Calculated properties

added fluorine atom in amorphous Ta₅₀C₂₅N₂₅, in one cell, at the most stable site, with nearby atoms Ta 2.08, Ta 2.14, Ta 2.50, Ta 2.65 Å away; r2SCAN (remark: a learned potential made the glass); vibration frequency of the softest of the three fluorine modes in a static host 203 cm^-1; median of the three fluorine vibration frequencies in the frozen-host approximation 306 cm^-1; highest of the three normal-mode frequencies of fluorine in a rigid host 482 cm^-1